Computed values

Calculations on a full inhibitor layer of benzenethiol (bound by PhSH → C6H5* + S* + ½ H2) on pristine Mo(110) (1.54 nm² supercell, coverage of 2.0 molecules/nm²) with r2SCAN+rVV10 (remark: this method missed its lab check on layers' densities and losses; the first product reacted further; this form may be reached only by further steps) yield a mean ΔEr per molecule of -5.46 eV and a reaction energy of putting back the most weakly held molecule of -4.95 eV. With ωB97M-V//r2SCAN+rVV10, we obtain for a full inhibitor layer of (dimethylamino)trimethylsilane (bound by SiMe3(NMe2) + F* → C2H6N* + SiC3H9F) on amorphous HfO2 with 6.7 F per nm² (1.19 nm² cell, 2.5 molecules per nm²) (remark: r2SCAN+rVV10 missed its lab check on layers' densities and losses; another form might fill its gaps; one patch of a glass that a learned potential made; the slab has a lower form; this layer may not form) a mean ΔEr per molecule of -0.20 eV and a reaction energy of putting back the most weakly held molecule of -0.08 eV. With RPBE//r2SCAN+rVV10, we obtain for a full inhibitor layer of acetic acid (bound by AcOH → C2H3O2* + ½ H2) on pristine Ru(0001) (1.57 nm² supercell, coverage of 7.6 molecules/nm²) (remark: r2SCAN+rVV10 missed its lab check on layers' densities and losses) a mean ΔEr per molecule of -0.14 eV and a reaction energy of putting back the most weakly held molecule of 0.82 eV. With r2SCAN+rVV10, we obtain for a full inhibitor layer of 2,2,6,6-tetramethyl-3,5-heptanedione (enol) (bound by Hthd → C11H19O2* + ½ H2) on bare W(110) (1.48 nm² cell, 1.3 molecules per nm²) (remark: this method missed its lab check on layers' densities and losses; this form may be reached only by further steps) a mean ΔEr per molecule of -3.71 eV and a reaction energy of putting back the most weakly held molecule of -3.73 eV.